Simulation summary

compound & space group & case & functional & remark & result \\
\hline
MoW$_3$Se$_8$ & P-6m2 & electron transport & r2SCAN with spin–orbit coupling & The undoped crystal's own electrons and holes change the coefficient by 10 μV/K or more up to 10¹⁸ per cm³ at 900 K, and the second set's often at heavier doping and lower temperature too. Those values hang on the gap, and on giving electrons and holes the same relaxation time. r2SCAN usually makes a gap too narrow. HSE06 gives these bands a gap of 1.31 eV & Seebeck coefficient at 300 K (doping 1e+18 per cm³) -583 μV/K; Seebeck coefficient at 300 K (doping 1e+19 per cm³) -387 μV/K; Seebeck coefficient at 300 K (doping 1e+20 per cm³) -201 μV/K; Seebeck coefficient at 300 K (doping 1e+21 per cm³) -54 μV/K \\
Pb$_2$KBr$_5$ & I4/mcm & free holes & HSE06 with spin–orbit coupling & - & Seebeck coefficient at 300 K (doping 1e+18 per cm³) 707 μV/K; Seebeck coefficient at 300 K (doping 1e+19 per cm³) 509 μV/K; Seebeck coefficient at 300 K (doping 1e+20 per cm³) 312 μV/K; Seebeck coefficient at 300 K (doping 1e+21 per cm³) 127 μV/K \\
K$_2$H$_7$P$_3$O$_9$ & P-1 & electron transport & r2SCAN with spin–orbit coupling & - & Seebeck coefficient at 300 K (doping 1e+18 per cm³) -681 μV/K; Seebeck coefficient at 300 K (doping 1e+19 per cm³) -483 μV/K; Seebeck coefficient at 300 K (doping 1e+20 per cm³) -284 μV/K; Seebeck coefficient at 300 K (doping 1e+21 per cm³) -80 μV/K \\
BeNaSb & P6$_3$/mmc & free holes & HSE06 with spin–orbit coupling & - & Seebeck coefficient at 300 K (doping 1e+18 per cm³) 414 μV/K; Seebeck coefficient at 300 K (doping 1e+19 per cm³) 223 μV/K; Seebeck coefficient at 300 K (doping 1e+20 per cm³) 82 μV/K; Seebeck coefficient at 300 K (doping 1e+21 per cm³) 27 μV/K \\
Ga8BiAs7 & F-43m & holes & r2SCAN with spin–orbit coupling & The undoped crystal's own electrons and holes change the coefficient by 10 μV/K or more up to 10¹⁹ per cm³ at 300 K, up to 10¹⁹ at 600 K and up to 10²⁰ at 900 K, and the second set's often at heavier doping and lower temperature too. Those values, of which some even have their sign reversed, hang on the gap, and on giving electrons and holes the same relaxation time. r2SCAN can close a real gap & Seebeck coefficient at 300 K (doping 1e+18 per cm³) 11 μV/K; Seebeck coefficient at 300 K (doping 1e+19 per cm³) 188 μV/K; Seebeck coefficient at 300 K (doping 1e+20 per cm³) 77 μV/K; Seebeck coefficient at 300 K (doping 1e+21 per cm³) 27 μV/K \\
Al$_2$La$_6$GeS$_{14}$ & P3 & electron transport & HSE06 with spin–orbit coupling & - & Seebeck coefficient at 300 K (doping 1e+18 per cm³) -552 μV/K; Seebeck coefficient at 300 K (doping 1e+19 per cm³) -356 μV/K; Seebeck coefficient at 300 K (doping 1e+20 per cm³) -184 μV/K; Seebeck coefficient at 300 K (doping 1e+21 per cm³) -61 μV/K \\
euclase (BeAlSiO$_5$H) & - & free holes & r2SCAN with spin–orbit coupling & - & Seebeck coefficient at 300 K (doping 1e+18 per cm³) 735 μV/K; Seebeck coefficient at 300 K (doping 1e+19 per cm³) 536 μV/K; Seebeck coefficient at 300 K (doping 1e+20 per cm³) 338 μV/K; Seebeck coefficient at 300 K (doping 1e+21 per cm³) 142 μV/K \\
V$_2$Mg$_2$O$_7$ & C2/c & free holes & r2SCAN with spin–orbit coupling & The holes are so heavy that they may hop rather than move in bands, which the calculation assumes & Seebeck coefficient at 300 K (doping 1e+18 per cm³) 734 μV/K; Seebeck coefficient at 300 K (doping 1e+19 per cm³) 536 μV/K; Seebeck coefficient at 300 K (doping 1e+20 per cm³) 340 μV/K; Seebeck coefficient at 300 K (doping 1e+21 per cm³) 160 μV/K \\
SmNa$_3$Br$_6$ & R-3 & electron transport & DFT-HSE06 & - & Seebeck coefficient at 300 K (doping 1e+18 per cm³) -733 μV/K; Seebeck coefficient at 300 K (doping 1e+19 per cm³) -535 μV/K; Seebeck coefficient at 300 K (doping 1e+20 per cm³) -337 μV/K; Seebeck coefficient at 300 K (doping 1e+21 per cm³) -142 μV/K \\
RuPS & P21/c & electrons & HSE06 with spin–orbit coupling & - & Seebeck coefficient at 300 K (doping 1e+18 per cm³) -564 μV/K; Seebeck coefficient at 300 K (doping 1e+19 per cm³) -368 μV/K; Seebeck coefficient at 300 K (doping 1e+20 per cm³) -191 μV/K; Seebeck coefficient at 300 K (doping 1e+21 per cm³) -73 μV/K \\
Ba3Hf2O7 & I4/mmm & holes & HSE06 with spin–orbit coupling & - & Seebeck coefficient at 300 K (doping 1e+18 per cm³) 747 μV/K; Seebeck coefficient at 300 K (doping 1e+19 per cm³) 549 μV/K; Seebeck coefficient at 300 K (doping 1e+20 per cm³) 352 μV/K; Seebeck coefficient at 300 K (doping 1e+21 per cm³) 169 μV/K \\
SnCdCuAgSe$_4$ & I-4 & free holes & r2SCAN with spin–orbit coupling & The undoped crystal's own electrons and holes change the coefficient by 10 μV/K or more up to 10¹⁹ per cm³ at 300 K, up to 10²⁰ at 600 K and up to 10²⁰ at 900 K, and the second set's often at heavier doping and lower temperature too. Those values, of which some even have their sign reversed, hang on the gap, and on giving electrons and holes the same relaxation time. r2SCAN usually makes a gap too narrow. HSE06 gives these bands a gap of 0.56 eV & Seebeck coefficient at 300 K (doping 1e+18 per cm³) -42 μV/K; Seebeck coefficient at 300 K (doping 1e+19 per cm³) 202 μV/K; Seebeck coefficient at 300 K (doping 1e+20 per cm³) 165 μV/K; Seebeck coefficient at 300 K (doping 1e+21 per cm³) 71 μV/K \\
Sr2ScO3F & P4/nmm & holes & HSE06 with spin–orbit coupling & - & Seebeck coefficient at 300 K (doping 1e+18 per cm³) 619 μV/K; Seebeck coefficient at 300 K (doping 1e+19 per cm³) 421 μV/K; Seebeck coefficient at 300 K (doping 1e+20 per cm³) 222 μV/K; Seebeck coefficient at 300 K (doping 1e+21 per cm³) 49 μV/K \\
alpha-Bi$_2$Te$_3$ & - & electron transport & HSE06 with spin–orbit coupling & - & Seebeck coefficient at 300 K (doping 1e+18 per cm³) -76 μV/K; Seebeck coefficient at 300 K (doping 1e+19 per cm³) -182 μV/K; Seebeck coefficient at 300 K (doping 1e+20 per cm³) -47 μV/K \\
cubic antiperovskite SnBa$_3$O & - & electron transport & r2SCAN with spin–orbit coupling & The undoped crystal's own electrons and holes change the coefficient by 10 μV/K or more up to 10¹⁹ per cm³ at 300 K, up to 10²⁰ at 600 K and up to 10²⁰ at 900 K, and the second set's often at heavier doping and lower temperature too. Those values, of which some even have their sign reversed, hang on the overlap, and on giving electrons and holes the same relaxation time. r2SCAN can close a real gap. HSE06 gives these bands a gap of 0.04 eV & Seebeck coefficient at 300 K (doping 1e+18 per cm³) -11 μV/K; Seebeck coefficient at 300 K (doping 1e+19 per cm³) -72 μV/K; Seebeck coefficient at 300 K (doping 1e+20 per cm³) -70 μV/K; Seebeck coefficient at 300 K (doping 1e+21 per cm³) -40 μV/K \\
GaS & R-3m & free holes & HSE06 with spin–orbit coupling & - & Seebeck coefficient at 300 K (doping 1e+18 per cm³) 490 μV/K; Seebeck coefficient at 300 K (doping 1e+19 per cm³) 294 μV/K; Seebeck coefficient at 300 K (doping 1e+20 per cm³) 118 μV/K; Seebeck coefficient at 300 K (doping 1e+21 per cm³) 26 μV/K \\